When the surface reaction RuF5* → RuF4* + F* on aluminum-terminated RuAl(100) precovered with 4.7 C2H5/nm² (surface cell area 1.07 nm²) is calculated with optB88-vdW//rev-vdW-DF2 (remark: the same calculation in rev-vdW-DF2 missed its lab check on clean surfaces' barriers; the layer rearranges into a higher form than its reference, and a lower one may exist), the energy of the transition state relative to the gas-phase reactant is -7.30 eV and the energy of the transition state less that on the clean surface, both relative to the gas is 1.27 eV.

We ran DFT (r2SCAN) on Cd diffusion by exchange with a vacancy in zirconium nitride (ZrN) [Fm-3m] (substituting for N, as a complex with a vacant N site) (remark: not checked against measurements) and found that its solute-vacancy binding energy (positive if they attract) is 0.17 eV.

When an O atom (bonded to 3 In and 1 Zn; 2.93 Å from the defect) at an O vacancy (charge +2; the missing O was bonded to 3 In; nearest metals In at 2.1 Å, In at 2.3 Å, In at 2.4 Å, In at 3.0 Å and In at 3.2 Å) in amorphous 5:1:6 indium-gallium-zinc oxide is calculated with DFT (r2SCAN) (remark: not checked against measurements; a learned potential made the glass; without the cell's charged background, about 0.2 eV higher per unit of positive charge; with the core hole its sign may differ), the initial-state O 1s binding-energy shift (relative to its element's mean in the defect-free film) is 0.77 eV and the initial-state O 1s binding-energy shift (relative to the same atom without the defect) is 0.35 eV.

We ran PBEsol ΔSCF on r2SCAN+rVV10 geometries on a surface Ni atom (bonded to 9 Ni, and to Mo of the adsorbate; level with the adsorbate-free surface's top heavy atom) beside the adsorbed product of the step MoO2Cl2 → MoO2Cl* + Cl* on bare Ni(111) (coverage 1.20 per nm²) (remark: its lab check passed, but had no case like this; the product may have lower forms; about the mean of a spin-split line) and found that its core-level Ni 2p3/2 binding-energy shift (relative to the substrate's own line) is 0.41 eV.

When the reaction Ru(Me-amd)2(CO)2(g) + 17/2 O2(g) → Ru(s) + 6 CO2(g) + 4 HCN(g) + 7 H2O(g) (Me-amd: N,N'-dimethylacetamidinate) is calculated with ωB97M(2) with measured sublimation enthalpies (remark: the same calculation in ωB97M-V missed its lab check), the reaction enthalpy at 298 K is -32.62 eV.

We ran r2SCAN+rVV10 on the initially clean α-Al2O3(1-102) surface after adsorption of 1.6 HF molecules per nm² (1.22 nm² surface cell) and found that its shift of the vacuum level from the unmodified surface (against the potential deep in the slab) is 0.58 eV.

When the Sc-Sc pair (Sc_Hf–Sc_Hf) in monoclinic hafnium oxide [P21/c] (charge -1, spin 1/2, about C1 symmetry, nucleus: Sc with 7 O at 2.06 to 2.26 Å, part of the defect, 2.14 Å from the atom with the most spin) is calculated with DD-PBE0 on HSE06 geometries (remark: this charge is never the stable one), the net spin on the atom (in its Voronoi cell) is -0.011 electrons.

When an In atom (bonded to 4 O at 2.02 to 2.08 Å; 2.1 Å from the defect's centre; 3.7 Å into the amorphous In2O3 from the interface) at an O vacancy with added 2 H (charge +4; 5.2 Å into the amorphous In2O3 from the interface) in a stack of amorphous HfO2/amorphous In2O3 heterostructure is calculated with r2SCAN ΔSCF on HSE06 geometries (remark: atoms' shifts narrowly missed their lab check; one small model of the interface; includes a wider rearrangement of the stack; an unsure alignment; the passivant doesn't stay bonded at the defect), the core-level In 3d binding-energy shift (relative to the mean line inside the amorphous In2O3 without the defect) is 0.29 eV.

We ran ωB97M-V/C-PCM//B3LYP-D4 on the formation of SiF(OH)3 and SiH(GeH3)(SiH3)2 from HF and Si(OH)3(Si(GeH3)(SiH3)2) in an aqueous medium (solutes in molecular (undissociated) form, 1 M in pure water, implicit solvation only) (remark: checked against only a few measurements) and found that its Gibbs energy of reaction at 25 °C is -151.3 kJ/mol.

We ran PBE0-D3(BJ)/SMD//B3LYP-D4 on In–As oxidation by Br2(aq) in InAs modeled as the In(OH)2(H2O)-AsH2 cluster (stepwise oxidative pathway, 1 M etchant, 3 added explicit waters) (remark: this method missed its lab check; rough, as its top isn't a saddle; the metal has fewer neighbors than in many solids, so may react far more easily than its film; the metal may hold too few waters; ωB97M-V's barriers on metals are below measured ones) and found that its Gibbs energy barrier at 25 °C (largest rise from the reactants or any minimum reached first) is 4.2 kJ/mol and its log10 of the Eyring rate per bond in s⁻¹ (25 °C, 1 mol/L of etchant) is 12.0.

When gaseous RuH(iPr-amd)(CO)2 (name: dicarbonyl(N,N'-diisopropylacetamidinato)hydridoruthenium) is calculated with G0W0@ωB97X-D3(BJ)//ωB97X-D3(BJ) (remark: not checked against measurements), the binding energy of occupied level 13 (counted from the highest, with levels of like energy grouped) is 14.3 eV, the binding energy of occupied level 14 (counted from the highest, with levels of like energy grouped) is 14.7 eV, the binding energy of occupied level 15 (counted from the highest, with levels of like energy grouped) is 15.1 eV, the binding energy of occupied level 16 (counted from the highest, with levels of like energy grouped) is 15.2 eV, the binding energy of occupied level 17 (counted from the highest, with levels of like energy grouped) is 15.3 eV and the binding energy of occupied level 18 (counted from the highest, with levels of like energy grouped) is 15.4 eV.

We ran r2SCAN+rVV10//rev-vdW-DF2 on the reaction MoH2Cp2(g) + 4 SiCl4(g) + 4 H2(g) → MoSi2(s) + 2 cyclo[CH(SiCl3)CHCHCHCH](g) + 10 HCl(g) (remark: this method missed its lab check, putting depositions too far uphill) and found that its electronic reaction energy is 6.44 eV, its reaction free energy with each gas at 1 bar (200 °C) is 3.96 eV, its reaction free energy with each gas at 1 bar (300 °C) is 3.44 eV and its reaction free energy with each gas at 1 bar (400 °C) is 2.93 eV.

When an O atom (bonded to 2 Ga and 2 Zn; to 2 Ga and 1 Zn without the defect; 2.85 Å from the defect) at interstitial H (charge -1; as H on metal; nearest metals Zn at 1.6 Å, Zn at 1.9 Å, Zn at 2.7 Å, Ga at 2.9 Å and Zn at 3.3 Å) in amorphous 1:3:6 indium-gallium-zinc oxide is calculated with DFT (r2SCAN) (remark: not checked against measurements; a learned potential made the glass; usually not the lowest form at this charge; includes a lasting rearrangement of the glass; without the cell's charged background, about 0.2 eV higher per unit of positive charge; with the core hole its sign may differ), the initial-state O 1s binding-energy shift (relative to its element's mean in the defect-free film) is 0.17 eV and the initial-state O 1s binding-energy shift (relative to the same atom without the defect) is 0.29 eV.

When AlH3 adsorbed on Al-terminated Al3Ta(110) precovered with 17.9 Ta per nm² (1.4 nm² cell) is calculated with r2SCAN+rVV10//rev-vdW-DF2 (remark: the same calculation in rev-vdW-DF2 missed its lab check on clean surfaces; an adsorbed state may be short-lived), the adsorption energy (negative if bound) is -4.49 eV and the change in adsorption energy from the clean surface (positive if weaker) is -2.05 eV.

When the Cl-P pair (Cl_Te–P_Te) in cadmium telluride (CdTe) (charge 0, Cs symmetry, local vibrational mode: the 2nd highest of 4) is calculated with DFT (r2SCAN), the share of the mode's kinetic energy (on the defect's P) is 0.88, the share of the mode's kinetic energy (on a Cd 2.51 Å from the defect's P, the higher in share of 2 such) is 0.06, the share of the mode's kinetic energy (on a Cd 2.51 Å from the defect's P, the lower in share of 2 such) is 0.06 and the angle of the motion from a ⟨110⟩ direction (for the defect's P) is 0 degrees.

When a B interstitial (B_i) in zinc-blende aluminum phosphide (+1 charge state, excluding phonon scattering by free carriers) is calculated with r2SCAN + T-matrix and Boltzmann transport (remark: this method missed its lab check on dopants that give free carriers; the defect's scattering is probably a little low), the threshold defect concentration (lowering the lattice thermal conductivity at 300 K by 10%) is 4.6e+18 cm⁻³ and the threshold defect concentration (lowering the lattice thermal conductivity at 300 K by 50%) is 7.4e+19 cm⁻³.